Simulation summary

EAM (force field) gives FePd in Pm-3m, No. 221 (at 4.5 gigapascals) (remark: not the ground state) a volume per atom of 12.8 Å³ per atom.
DFT (PBEsol) gives Mg2Pt in P6222, No. 180 ((10-10) in-plane biaxial strain of -1%) a mean density of states in a window of roughly ±0.4 eV centred on EF of 0.344 states/eV per atom, an energy relative to the unstrained structure of 1.982 meV per atom and an average in-plane stress (σxx + σyy)/2 (tensile > 0) of -1.728 GPa.
PBE+D3(BJ) gives TiCl3 in P-31m, No. 162 a DOS at EF of 0.731 states/eV per atom, a spin polarization near the Fermi level of 100 % and a maximum site-projected spin moment of 0.834 Bohr magnetons.
PBE+U predicts that SnB2CrO6 in P-1 has an a-axis lattice constant of 4.818 Å, a lattice constant b of 4.830 Å and a unit cell dimension c of 5.881 Å.